DD-PBE0 on HSE06 geometries gives a Fe interstitial defect in β-Si3N4 (charge +1, spin 3/2, about S6 symmetry, nucleus: Fe with 6 N at 2.44 Å, part of the defect and with the most spin) a Voronoi spin population of the atom of 2.931 electrons.
r²SCAN+rVV10//rev-vdW-DF2 predicts that dissociation of adsorbed cyclo[C(CH(CH2)(CH3))CHCC(CH3)(O)CHCH] into cyclo[C(CH(CH2)2)CHCC(CH3)(O)CHCH]* and H* on Ru(10-15) (remark: the same calculation in rev-vdW-DF2 missed its lab check) has an activation energy from the adsorbed reactant of 0.77 eV.
PBEsol + Landauer transport gives O interstitial at the asymmetric Σ75 (3 -4 0)/(2 -11 10) grain boundary in fcc Ir (misorientation 52.2°) (132 sites prescreened with a machine-learned potential, this one at rank 1 from the most stable, 0.9 solute atoms per square nanometre) (remark: the same calculation in r2SCAN missed its lab check on pure metals' clean boundaries) a segregation-induced change in GB specific resistance of 0.023 fΩ m², a specific resistance of 0.595 fΩ m², a mean probability of electron backscattering into the (3 -4 0) grain for incidence from that grain of 55.2 %, a mean probability of electron backscattering into the (2 -11 10) grain for incidence from that grain of 54.6 % and an area-normalized Landauer conductance of 0.9220 ×10¹⁵ S/m².
HSE06 hybrid DFT gives an O vacancy near the interface of amorphous SiO2 on amorphous InGaZnO4 (5.6 Å into the amorphous SiO2 from interface 1, at a site bonded to 2 Si) (remark: one site in one model) an integrated spin density in charge state +2 of 0.00 Bohr magnetons and a d_min(Si–Si) across the vacancy, q = +2 of 5.07 Å.
r2SCAN meta-GGA gives Mo2CoB2 (space group Immm, #71) (r2SCAN-optimized geometry with lattice parameters a < b < c) a ρλ along the a axis at constant λ of 10.3 ×10⁻¹⁶ Ω m², a ρ₀λ product along b (constant mean free path approximation) of 8.54 ×10⁻¹⁶ Ω m², a ρ₀λ product along c (constant mean free path approximation) of 13.9 ×10⁻¹⁶ Ω m² and a ρλ product (constant mean free path, from the direction-averaged conductivity) of 10.5 ×10⁻¹⁶ Ω m².
r²SCAN-D4//ωB97X-D3(BJ) gives dissociative ionization of gaseous Te(CF3)Cl by electron impact to give TeCl + CF3⁺ + 2 e⁻ (remark: not checked against measurements) a thermochemical onset at 0 K of 11.05 eV.
LAK + Landauer transport gives the bcc Mo(110) / 7.2 F atoms per nm² / hcp Ru(0001) junction (stack given from the bottom upwards, 14:15 matched surface cells, coherency strain up to 1.4%, azimuthal misorientation 11° between successive crystals' close-packed rows) (remark: the same calculation in r2SCAN missed its lab check on sharp joins of pure metals; an idealized interface) a specific resistance of 1.19 fΩ m², an average reflection probability R for electrons incident from the lower Mo side of 54.5 %, a mean probability of electron backscattering into the upper Ru for incidence from that side of 69.1 % and an area-normalized Landauer conductance of 0.5180 ×10¹⁵ S/m².
LAK on r²SCAN geometries gives a Ga atom (bonded to 4 O; 3.87 Å from the defect) at an O vacancy (charge +2; the missing O was bonded to 1 In, 1 Ga and 2 Zn; nearest metals Zn at 2.4 Å, In at 2.5 Å, Zn at 2.7 Å, Zn at 2.9 Å and Ga at 3.0 Å) in amorphous phase of In-Ga-Zn-O with 1:1:2 cation stoichiometry (remark: such values missed their lab check; a learned potential made the glass; includes a lasting rearrangement of the glass; the sign means little, as η is near 1) a ⁷¹Ga quadrupole coupling constant (C_Q) of 14.7 MHz.
harmonic transition-state theory on rev-vdW-DF2 predicts that the reaction MoI4* + Si* → MoI3* + SiI* on Si-terminated tetragonal MoSi2(112) (remark: this method missed its lab check on barriers; a lower path, on which other bonds change too, may exist) has a common logarithm of the rate constant of the forward reaction in s⁻¹ per site, at 200 °C and unit coverages of 2.7, a common logarithm of the rate constant of the forward reaction in s⁻¹ per site, at 300 °C and unit coverages of 4.4 and a common logarithm of the rate constant of the forward reaction in s⁻¹ per site, at 400 °C and unit coverages of 5.6.
transition-state theory on optB88-vdW//r²SCAN+rVV10 predicts that the reaction CoCp(CO)2 → Co(C5H5)(CO)* + CO (CoCp(CO)2 = dicarbonyl(cyclopentadienyl)cobalt) at a full inhibitor layer of bis(dimethylamino)dimethylsilane (bound by SiMe2(NMe2)2 + H* → SiC4H12N* + C2H7N; 0.7 per nm²) on methylated amorphous SiO2 as a model for SiOCH, with 2.8 Si–CH3 nm⁻² and 1.4 OH nm⁻² (A = 1.45 nm², P = 10 Pa) (remark: not checked against measurements; one patch of a glass that a learned potential made; the slab may have a lower form; with estimated vibrations) has a log10 of the rate constant from the adsorbed state in s⁻¹ at 250 °C of -10.6.
r2SCAN meta-GGA gives an interstitial Ru atom in a-SiO2 with an OH:Si ratio of 1:6 (in charge state 0, mean value across supercells) (remark: the glass is a bond-switching model) a Bader atomic charge of Ru at the migration starting point of 0.62 e, a net magnetic moment (spin) before the hop of 1.3 Bohr magnetons, a NN distance of Ru (initial state, IS, of the migration path) of 1.72 Å and a network deformation energy of the glass in the initial configuration of the diffusion hop of 5.93 eV.
PBEsol (partly with r²SCAN force constants) + T-matrix and Boltzmann transport predicts that interstitial Al in zinc-blende GaAs (space group F-43m) (charge +3, no free-carrier scattering, 1e20 defects/cm³) (remark: the same calculation in r2SCAN missed its lab check on dopants that give free carriers; the defect's scattering is probably a little low) has a mean inverse phonon lifetime at 0.5 THz from defect-induced force-constant changes alone of 0.011 ns⁻¹, a mean inverse phonon lifetime at 1 THz from defect-induced force-constant changes alone of 0.32 ns⁻¹, a mean inverse phonon lifetime at 1.5 THz from defect-induced force-constant changes alone of 13 ns⁻¹, a mean inverse phonon lifetime at 2 THz from defect-induced force-constant changes alone of 71 ns⁻¹, a mean inverse phonon lifetime at 3 THz from defect-induced force-constant changes alone of 56 ns⁻¹ and a mean inverse phonon lifetime at 4 THz from defect-induced force-constant changes alone of 280 ns⁻¹.
PBE0-D3(BJ)/SMD//B3LYP-D4 gives the aqueous cleavage of the Si-N bond of Si(NH2)2(OH)-N(SiH3)2 (a cluster model of silicon nitride) by acid hydrolysis with H3O⁺ (3 further explicit waters, etchant at 1 mol/L, an alternative to the lowest path found, associative path) (remark: this method missed its lab check; ωB97M-V's Si-N barriers are far below those from measured etch rates) a maximum Gibbs energy rise from the reactants or any minimum to a later transition state at 25 °C of 76.4 kJ mol⁻¹.
transition-state theory on r²SCAN+rVV10 (no better than guessing on published processes) predicts that the initial uptake of MoO2Br2 after the inhibitor acetylacetone (enol) (100 Pa; a layer with a one-molecule gap in each cell wherever it stays) on bare TiN(100) versus amorphous SiO2 with 4.1 OH per nm² (precursor at 10 Pa) (remark: this method missed its lab check on sticking probabilities; first steps on ideal surfaces, not a film's selectivity; one patch of a glass that a learned potential made; the limits are for a further step that takes 1 s or no time; the slab has a lower form; this approach missed its lab check on selectivity; uptake on TiN(100) is rough) has a lower limit of log10(uptake rate on TiN(100) / uptake rate on SiO2) at 250 °C of 2.2, a lower limit of log10(uptake rate on TiN(100) / uptake rate on SiO2) at 400 °C of 2.8, a lower limit of log10(uptake rate on TiN(100) / uptake rate on SiO2) at 550 °C of 3.2, an upper limit of the common logarithm of the ratio of the uptake rate on the (100) surface of TiN to that on SiO2 at 250 °C of 4.6, an upper limit of the common logarithm of the ratio of the uptake rate on the (100) surface of TiN to that on SiO2 at 400 °C of 4.7 and an upper limit of the common logarithm of the ratio of the uptake rate on the (100) surface of TiN to that on SiO2 at 550 °C of 4.7.
B2GP-PLYP-D3(BJ)//ωB97X-D3(BJ) predicts that gaseous SiF(NHMe) (name: fluoro(methylamido)silicon) (remark: not checked against measurements) has a vertical ionization energy of 9.40 eV and an AIE of 8.95 eV.
a collision-limit estimate on ωB97M(2)//PBE0-D3(BJ) gives the gas-phase reaction Mg(EtCp)2 → Mg(EtCp) + EtCp (remark: not checked against measurements) a log10 k∞ (s⁻¹), upper bound, 200 °C of -15.4, a log10 k∞ (s⁻¹), upper bound, 300 °C of -9.1 and a log10 k∞ (s⁻¹), upper bound, 400 °C of -4.7.
DD-RSH-CAM gives Sr on the Ge site in alpha-GeTe (space group R3m, #160) a Sr–Te nearest-neighbour bond length for charge 0 of 3.17 Å and a displacement of Sr from the lattice site in charge state 0 of 0.25 Å.
transition-state theory on r²SCAN+rVV10 gives the reaction BuSH → SH* + C4H9* (BuSH = butanethiol) on pristine Ta(110) (A = 1.23 nm², P = 10 Pa) (remark: this method missed its lab check on sticking probabilities; a lower path may exist; with estimated vibrations) a log10 of the forward prefactor in s⁻¹ at 250 °C, with the adsorbed state as the initial state of 12.5 and a log10 of the rate constant from the adsorbed state in s⁻¹ at 250 °C of 7.8.
r2SCAN meta-GGA predicts that an O atom (bonded to 1 In and 2 Ga; 3.96 Å from the defect) at interstitial H (charge -1; as a hydroxyl; nearest metals Ga at 2.3 Å, Ga at 2.6 Å, Ga at 2.7 Å, In at 2.8 Å and Ga at 3.1 Å) in amorphous indium-gallium oxide (1:2 In:Ga) (remark: not checked against measurements; a learned potential made the glass; metals trap two of the electrons, and in HSE06 such forms are almost never as stable as charge +1; includes a lasting rearrangement of the glass; without the cell's charged background, about 0.2 eV higher per unit of positive charge; with the core hole its sign may differ) has an initial-state O 1s core-level binding energy shift relative to the O average in the defect-free film of 0.19 eV and an O 1s BE shift (initial state only, same atom, defective minus pristine) of -0.20 eV.
r²SCAN+rVV10 predicts that the reaction ZnEt2 → C4H9Zn* + H* (by C-H scission; ZnEt2 = diethylzinc) at a full inhibitor layer of aniline (bound by aniline → C6H6N* + ½ H2; 2.6 per nm²) on pristine Mo(110) (lateral cell area: 1.54 nm²) (remark: the inhibitors move aside, over an unknown barrier) has a Bader charge of the reacting Mo atom at the transition state of 0.70 e, a Bader charge of the reacting C atom at the transition state of -0.44 e and a Bader charge of the reacting H atom at the transition state of -0.20 e.
HSE06 hybrid DFT gives normal Si-Si bond near the interface between Si(001) and Si4O5N2 (0.1 Å into the amorphous Si4O5N2 from interface 2, total charge 0, reaction: among the atoms of Si-Si + H2O, a step that breaks Si-Si and O-H and forms Si-H, Si-O and Si-H) (remark: one path at one site in one model; not checked against measurements) a reaction energy (negative = exothermic) of 1.52 eV.
LAK on r²SCAN geometries predicts that an In atom (neighbours O at 2.07, 2.08, 2.14, 2.17, 2.28 and 2.35 Å; nearest metal Zn at 2.90 Å; 3.81 Å from the defect) at interstitial H (charge 0; as H on metal; nearest metals Zn at 1.8 Å, In at 2.2 Å, In at 3.0 Å, Zn at 3.1 Å and Zn at 3.3 Å) in low-density a-InGaZnO4 model with ρ = 5.53 g·cm⁻³ (remark: a learned potential made the glass; the structure isn't a minimum in HSE06; the isotropic part lacks core polarization; this form is never the stable one in HSE06) has a ¹¹⁵In hyperfine tensor average (Axx + Ayy + Azz)/3 of -61.9 MHz, an A_min(¹¹⁵In) (hyperfine principal value of smallest magnitude) of -60.6 MHz, a principal value of A(¹¹⁵In) with the second-largest magnitude of -62.2 MHz and a largest-magnitude principal value of the ¹¹⁵In hyperfine tensor of -62.8 MHz.
DFT (PBEsol) gives interstitial C at the asymmetric 61.9° grain boundary (1 -5 5)/(-7 -1 1) (Σ17) in fluorite CoSi2 (site ranked 1 of 107 from the most stable by a learned potential, 0.99 solute atoms per nm²) (remark: not checked against measurements; may depend on the cell's size) a solute segregation energy with respect to its preferred site in bulk CoSi2 (negative = favourable) of -1.02 eV.
ωB97M-V/SMD//B3LYP-D4 with no outer waters and a literature proton hydration energy gives [Cd(C3H4N2)(H2O)5]²⁺(aq) ⇌ [Cd(C3H3N2)(H2O)5]⁺(aq) + H⁺(aq) (ligand, in any protonation state: pyrazole) (remark: this method missed its lab check; the method's mean absolute error on like measurements is 4.1 log units) a pK_a at 25 °C of 8.1 and a standard reaction Gibbs energy at 25 °C of 46.4 kJ mol⁻¹.
ωB97M-V//ωB97X-D3(BJ) predicts that the gas-phase reaction MoOCl4 + SiH(OSiH3)3 → MoH(OSi(OSiH3)3)Cl4 (second reactant: a molecular model of a hydride; surface modeled: silica) (remark: not checked against measurements) has a H(TS) − H(separated reactants) at 298 K on the singlet (S = 0) surface of 83.0 kJ mol⁻¹.
r2SCAN meta-GGA gives Mo5Ge3 (space group I4/mcm, #140) (crystal structure from r2SCAN) a specific Sharvin conductance, (001) plane of 0.501 ×10¹⁵ S/m², a specific Sharvin conductance, (100) plane of 0.430 ×10¹⁵ S/m², a specific Sharvin conductance, (110) plane of 0.399 ×10¹⁵ S/m², a specific Sharvin conductance, (101) plane of 0.481 ×10¹⁵ S/m² and a specific Sharvin conductance, (111) plane of 0.470 ×10¹⁵ S/m².
ωB97M-V//ωB97X-D3(BJ) gives gaseous InCl2 (name: indium dichloride) an In 5s weight in the excess-electron MO of the relaxed anion of 46 %, a Cl 3p weight in the excess-electron MO of the relaxed anion of 37 %, an In 5p weight in the excess-electron MO of the relaxed anion of 14 % and a root-mean-square radius of the excess electron's orbital at the optimized anion geometry of 2.2 Å.
PBE0-D3(BJ)//ωB97X-D3(BJ) predicts that the gas-phase EI fragmentation pathway MoOCl + e⁻ → MoO + Cl⁺ + 2e⁻ (remark: not checked against measurements) has a thermochemical onset at 0 K of 17.63 eV.
r²SCAN+rVV10 predicts that a shorted capacitor of tetragonal (P4mm) PbTiO3 (001) between SrO-ended SrRuO3(001) electrodes (17 cation planes thick, ending in TiO2, cubic perovskite SrRuO3 strained to fit the film, abrupt single-domain model, with Zr in place of all the outermost cations at its top interface, polarized away from the top interface) (remark: not checked against measurements; sensitive to spin; carriers spilled into the film in r2SCAN+rVV10, so barriers and fields reflect a pinned band edge, not the interface; sensitive to spin in the reference capacitor; carriers spilled into the film in r2SCAN+rVV10, so barriers and fields reflect a pinned band edge, not the interface in the reference capacitor) has a top-interface n-type SBH change from its stoichiometric value of -0.48 eV.
r²SCAN+rVV10 predicts that perovskite SrTiO3:La,Al (1 La_Sr + 1 Al_Ti per 4 f.u.) (most stable candidate in the search, 0% biaxially strained (001) layer with P1 symmetry) (remark: not checked against measurements; for one orientation of the dopants) has a mean bond distance around Sr of 2.717 Å, a min. Sr bond length of 2.594 Å, an effective coordination number (ECoN) of Sr of 11.3, a greatest distance of any Sr atom from its ideal site of 0.08 Å, a mean bond distance around La of 2.672 Å and a min. La bond length of 2.551 Å.
r²SCAN+rVV10 predicts that Mo on W's site beside O on Se's site in free-standing monolayer 2H-WSe2 has a stable charge state at midgap Fermi level of 0.00 e.
HSE06 on r²SCAN geometries gives an O atom (bonded to 1 Ga and 3 Zn at 1.86 to 2.20 Å) in amorphous gallium-zinc oxide (1:2 Ga:Zn) (undefected host, quenched structure no. 2) (remark: such values missed their lab check; a learned potential made the glass) an oxygen-17 quadrupolar coupling C_Q of -2.66 MHz.